DFT results

At the DFT (PBEsol) level, MoTaTe4 (P-6m2) (-1% isotropic strain within the (0001) plane) shows a theoretical energy gap of 0.0 eV.
At the DFT-LDA level, beta-GaSe shows a lowest zone-center optical phonon frequency (negative if imaginary) of 22.06 cm-1.
According to PET-OMAD-S (machine-learned potential), TiN (+0.75% isotropic strain within the (001) plane) (remark: without LO-TO splitting) has a maximum zone-center phonon frequency (no LO-TO splitting) of 542 cm-1.
At the DFT (PBEsol) level, a sheet of SnBi2Te4 shows a conduction band minimum below the vacuum level of 4.4 eV.
According to DFT (PBEsol), AuIn3 (C2/m) (-1.5% biaxial strain in the (001) plane) has a lattice parameter along the a axis of 6.088 Å, a b of 3.521 Å, a lattice parameter c of 8.933 Å, a mass per unit volume of 9.683 g/cc, an average distance from each atom to its closest neighbor of 2.880 Å and a minimum distance from In to its nearest neighbors of 2.799 Å.
According to PBE+D3(BJ), SnHgSeTe (R3m) has an enthalpy of formation of -0.1 eV/atom.
According to DFT (PBEsol), HfO2 (Pca21) has a lattice parameter along the a axis of 5.205 Å, a b of 4.998 Å, a lattice parameter c of 5.021 Å, a mass per unit volume of 10.70 g/cc and an average distance from each atom to its closest neighbor of 2.054 Å. In the lab, HfO2 (tetragonal, P42/nmc) shows a density of 10.01 g/cm³ (high-temperature phase).
At the DFT (PBEsol) level, HfZr2TiO8 (C222) (ε_[001] = -1.6%, uniaxial) (remark: without LO-TO splitting) shows a maximum zone-center phonon frequency (no LO-TO splitting) of 814 cm-1.
At the HSEsol level, a sheet of PbTiCl3I3 (biaxial in-plane strain ε = -0.8%) shows a conduction band minimum below the vacuum level of 4.8 eV.
At the DFT (PBEsol) level, Be3MnAu3Hg (R3) shows a magnetization M of 0.0 μ_B/atom.
At the PET-OMat-S (machine-learned potential) level, WMoO5 (Amm2) shows a volume per atom of 14 Å³/atom.
According to DFT (PBEsol), Rh has a bulk modulus K of 297 GPa. Experimentally, it has a bulk modulus of 270.4 GPa (298 K, isothermal).
At the hybrid DFT (HSE06) level, GeTe (Ibam) shows a theoretical energy gap of 0.4 eV. Measurements on GeTe (amorphous) find an optical gap of 0.7 eV (298 K, Tauc extrapolation, optical absorption).
At the DFT (PBEsol) level, HfNbN2 (P-6m2) (ε_[11-20] = -1%, uniaxial) (remark: without LO-TO splitting) shows a maximum zone-center phonon frequency (no LO-TO splitting) of 650 cm-1.
At the AM05 level, η-Cu2In (P63/mmc) shows a density of states N(E) averaged over approximately EF ± 0.2 eV of 0.180 states/eV per atom.
At the DFT (PBEsol) level, ScVAs2 (R-3m) (+0.8% biaxial strain in the (0001) plane) shows a lattice parameter along the a axis of 3.750 Å, a lattice parameter c of 17.60 Å, a mass per unit volume of 5.711 g/cc, an average distance from each atom to its closest neighbor of 2.581 Å, a minimum distance from V to its nearest neighbors of 2.545 Å and a longest V bond length in the first coordination shell of 2.545 Å.